Simulation summary

Compound & Symmetry & System & Functional & Remark & Result \\
\hline
a-InZnO (In:Zn = 1:3) & - & O atom (bonded to 1 In and 2 Zn; to 1 In and 3 Zn without the defect; 3.06 Å from the defect) at an O vacancy holding two H (charge +2; as one H on metal and a hydroxyl; the missing O was bonded to 3 In and 1 Zn; nearest metals Zn at 2.1 Å, In at 2.1 Å, In at 2.2 Å, In at 2.7 Å and Zn at 2.8 Å) & r2SCAN meta-GGA & not checked against measurements; a learned potential made the glass; without the cell's charged background, about 0.2 eV higher per unit of positive charge; with the core hole its sign may differ & initial-state chemical shift of the O 1s binding energy from its mean in the defect-free film -0.09 eV; initial-state ΔBE(O 1s) vs. the same atom without the defect -0.06 eV \\
an isolated pair of neutral Zn and Ta atoms & - & lowest electronic state found, relative to the separate atoms & scalar-relativistic CCSD(T) & not checked against measurements & interaction energy ΔE$_{int}$ at 0.8 Å 428.5 eV; interaction energy ΔE$_{int}$ at 0.9 Å 255.5 eV \\
InNi$_{2}$La & Pmma, orthorhombic & r2SCAN-relaxed structure, b < a < c & r2SCAN+SOC + Boltzmann transport with a constant mean free path & the same calculation in r2SCAN missed its lab check & low-field Hall coefficient R$_{0}$ for H ∥ a at T = 295 K 1.99 ×10⁻¹⁰ m³/C; ordinary R$_{H}$ (B ∥ b, B → 0, 295 K) -2.91 ×10⁻¹⁰ m³/C; ordinary Hall coefficient R$_{0}$ in the low-field limit (T = 295 K, H ∥ c, negative for electrons) -0.359 ×10⁻¹⁰ m³/C; directional mean of the ordinary Hall coefficient for ω$_{cτ}$ ≪ 1 at 295 K (R$_{H}$ < 0 for electrons) -0.426 ×10⁻¹⁰ m³/C \\
hydroxylated monoclinic ZrO$_{2}$ (-111) surface with a bridging OH density of 4.5 nm⁻² & - & reaction O-[C4H12NSi]* + Hf(NMe2)4 → O-Hf(NMe2)3* + [C4H12NSi]NMe2* (Hf(NMe2)4 = tetrakis(dimethylamido)hafnium) at a full inhibitor layer of bis(dimethylamino)dimethylsilane (bound by SiMe2(NMe2)2 + H* → SiC4H12N* + C2H7N; 2.3 per nm²), supercell area of 1.33 nm² & r2SCAN+rVV10 & not checked against measurements; from a constrained structure, not a true saddle; the reference layer relaxed to a lower form & transition-state energy relative to the separated reactants 3.25 eV; E$_{TS}$ − E$_{IS}$, with the adsorbed state as initial state (IS) 3.82 eV \\
the gas-phase dissociative ionization e⁻ + NiCp(allyl) → Ni(allyl) + Cp⁺ + 2 e⁻ & - & - & ωB97M-V//ωB97X-D3(BJ) & not checked against measurements & minimum energy thermochemically required for the reaction at 0 K 12.06 eV \\
L12 AlZr$_{3}$ & - & - & r2SCAN+SOC & not checked against measurements & ρ₀λ figure of merit in the constant-mean-free-path approximation 14.6 ×10⁻¹⁶ Ω m² \\
first transition state in the aqueous cleavage of the Ga-N bond of Ga(OH)2(H2O)-NHGa(OH)2(H2O) (a cluster model of GaN) by acetic acid & - & 3 further explicit waters, etchant at 1 mol/L, a path on which the metal first binds the new group; at this point: Ga-O forms and H transfer & B3LYP-D4/C-PCM & - & distance between the central Ga and the leaving N 1.970 Å; imaginary frequency (absolute value) 334 cm-1; length of the partially formed Ga-O bond 2.343 Å; bond angle between the attacking and departing groups 81 degrees \\
Ge-substituted Zn$_{0.67}$Mg$_{0.33}$O in the rocksalt structure (cation-site occupancy: 2.08% Ge, 2.08% compensating vacancies) & - & fully relaxed, single Zn$_{30}$Mg$_{16}$GeO$_{48}$ SQS & r2SCAN+rVV10 & this method missed its lab check & ΔE vs. wurtzite (B4) -19.9 meV per formula unit \\
AlN(10-10) surface with every topmost Al capped by one NH$_{2}$ and every topmost N by one H & - & Al atom (in AlClH2N; bonded to N and Cl, and to 2 N of the surface) of the adsorbed product of the step N-AlMeCl* + NH3 → N-AlCl(NH2)* + CH4 (earlier: AlMe2Cl monomer binds at N-H and loses Me as CH4), at a coverage of 1.08/nm² & HSE06 ΔSCF on r2SCAN+rVV10 geometries & its lab check passed, but had no case like this; the product may have lower forms & Al 2p3/2 chemical shift referenced to the substrate's own Al 2p3/2 line 0.71 eV \\
Pt$_{7}$Li & Fm-3m, cubic & - & r2SCAN+SOC & not checked against measurements & squared Drude plasma energy 35.8 eV² \\
the aqueous cleavage of the Si-F bond of Si(SiH3)3-F (a cluster model of silicon after a halogen's etch) by OH⁻ & - & 3 further explicit waters, etchant at 1 mol/L, associative path & r2SCAN-D4/SMD//B3LYP-D4 & this method missed its lab check; rough, as its top isn't a saddle & ΔG‡ at 25 °C (maximum rise in G from the reactants or any prior minimum) 21.9 kJ mol⁻¹; per-bond log10 TST rate (rate in s⁻¹) for 1 M etchant at T = 25 °C 8.9 \\
the reaction MoN(CO)2* → Mo(CO)2* + N* on Mo/N-terminated β-Mo2N(001) & - & - & optB88-vdW//rev-vdW-DF2 & the same calculation in rev-vdW-DF2 missed its lab check; the barrier may be far too high, as the path may not begin at the reactant's lowest pose & E$_{a}$ from the adsorbed reactant 0.81 eV \\
interstitial C at the (211) twin boundary in θ-CuAl2 & - & solute coverage of one atom per 0.74 nm² & RPBE & not checked against measurements & E$_{seg}$,min (bulk interstitial reference in CuAl$_{2}$, negative = bound) -0.14 eV \\
bare (0001) face of ruthenium & - & reaction Hf(NMe2)4 → C8H23HfN4* + H* (by C-H scission; Hf(NMe2)4 = tetrakis(dimethylamido)hafnium) at a full inhibitor layer of 1,3-dimethylimidazol-2-ylidene (bound by IMe → C5H7N2* + ½ H2; 3.8 per nm²), less one molecule per cell,, 1.57 nm² periodic slab, gas held at 10 Pa & transition-state theory on optB88-vdW//r2SCAN+rVV10 & not checked against measurements; with estimated vibrations & Arrhenius activation energy for reaction from the adsorbed state (250 °C) 1.28 eV; lg(k/s⁻¹) for the reaction starting from the adsorbed state, 250 °C -3.7; log k$_{b}$ (base 10, backward reaction, s⁻¹) at 250 °C 4.8; log10 of the fraction of impinging molecules that react at 250 °C -12.1 \\
Me-amd* + HCOOH* → HMe-amd* + HCOO* on the Ni(111) surface & - & HMe-amd: N,N'-dimethylacetamidine, Me-amd: N,N'-dimethylacetamidinate & rev-vdW-DF2 & not checked against measurements & Δ$_{r}$E for separately adsorbed species -0.43 eV \\
clean Si(100)-p(2×2) with buckled dimers & - & C atom (bonded to 3 H and C; C-C 1.51 Å) of intact adsorbed AlEt3, at a coverage of 0.85/nm² & r2SCAN ΔSCF on r2SCAN+rVV10 geometries & its lab check passed, but had no case like this; at best metastable, as a reacted form is lower & C 1s XPS peak position on a binding-energy scale zeroed at the adsorbate-free surface's vacuum level and calibrated with one measured line 289.29 eV \\
gas-phase reaction Al(CH3CH(CH3)O)(CH3)2 + cyclo[OSiH2OSiH2OSiH2OSiH2] → Al(OSiH2OSiH2OSiH2OSiH2CH3)(CH3CH(CH3)O)(CH3) & - & second reactant: a molecular model of a siloxane ring of four Si; surface modeled: silica & PBE0-D3(BJ)//ωB97X-D3(BJ) & not checked against measurements & enthalpy of activation at 298 K (singlet pathway, from separated reactants) 12.9 kJ mol⁻¹ \\
the gas-phase dissociative ionization e⁻ + Ir(Me-amd)(cod) → Ir(Me-amd) + cod⁺ + 2 e⁻ & - & Me-amd: N,N'-dimethylacetamidinato, cod: 1,5-cyclooctadiene & B2GP-PLYP-D3(BJ)//ωB97X-D3(BJ) & not checked against measurements & minimum energy thermochemically required for the reaction at 0 K 13.84 eV \\
reaction Ti(CH3CH(CH3)O)(NH2)* → Ti(CH3CH(CH3)O)* + NH2* on N/Ti-terminated TiN(100) & - & - & harmonic transition-state theory on optB88-vdW//rev-vdW-DF2 & the same calculation in rev-vdW-DF2 missed its lab check on barriers & log10(k$_{1}$/s⁻¹), forward step, T = 200 °C -9.8; log10(k$_{1}$/s⁻¹), forward step, T = 300 °C -5.9; log10(k$_{1}$/s⁻¹), forward step, T = 400 °C -3.1; common logarithm of the rate constant of the back reaction in s⁻¹ per site, at 300 °C and unit coverages 10.5 \\
C$_{2}$H$_{2}$ on bare C54-phase TiSi$_{2}$(001) & - & undissociated, 0.64 molecules/nm² & rev-vdW-DF2 & not checked against measurements; the thin slab distorts; the surface is metastable, as it has a lower form & adsorption energy (negative if bound) -3.03 eV \\
amorphous In-Ga-Zn-O (In:Ga:Zn = 5:1:3) & - & O atom (bonded to 1 In and 2 Ga; 3.15 Å from the defect) at an O vacancy (charge +2; the missing O was bonded to 1 In, 1 Ga and 2 Zn; nearest metals Zn at 2.0 Å, Zn at 2.3 Å, In at 2.6 Å, Ga at 2.9 Å and Ga at 3.2 Å) & r2SCAN meta-GGA & not checked against measurements; a learned potential made the glass; includes a lasting rearrangement of the glass; without the cell's charged background, about 0.2 eV higher per unit of positive charge; with the core hole its sign may differ & initial-state chemical shift of the O 1s binding energy from its mean in the defect-free film -0.12 eV; initial-state ΔBE(O 1s) vs. the same atom without the defect -0.16 eV \\
C at the Σ3 (111)[1-10] symmetric tilt grain boundary in bcc Mo & - & interstitial impurity, 1.45 impurity atoms per nm² & PBEsol + Landauer transport & the same calculation in r2SCAN missed its lab check on pure metals' clean boundaries; may not be converged & solute-induced increase in specific grain boundary resistance 0.052 fΩ m²; specific resistance (resistance × area) 0.824 fΩ m²; ⟨R⟩, average electron reflection probability 50.8 %; ballistic Landauer conductance per unit area 0.6163 ×10¹⁵ S/m² \\
quartz (SiO$_{2}$) & P3$_{2}$21, trigonal & (P$_\text{Si}$ + v$_\text{O}$) complex, total magnetization (μB): 0 for q = +3, 1 for q = +2, metastable minimum for q = +2 & r2SCAN meta-GGA & it has rearranged away from the named sites; the pair isn't bound at some charges; an unsure charge correction; this method missed its lab check & charge-state transition level (+3/+2) referenced to the VBM 2.25 eV; charge-state transition level (+3/+2) under the CBM 4.36 eV \\
MoP & P-6m2, hexagonal & free-standing (0001) slab, 1.75 nm thick,, 11 atomic planes, Mo termination on each side, ordered H adsorption on the top surface at 5.5 atoms nm⁻², [11-20] transport at 300 K & PBEsol + non-self-consistent spin-orbit coupling on rescaled r2SCAN geometries & not checked against measurements & G$_{ball}$/W 12.4 G₀/nm; area-normalized ballistic conductance 0.555 ×10¹⁵ S/m²; specific ballistic conductance (G/A) divided by its bulk value 0.884; conductivity ratio σ/σ$_{bulk}$ assuming equal, constant relaxation times 0.497; ballistic conductance relative to the clean film along the same crystal direction 0.904 \\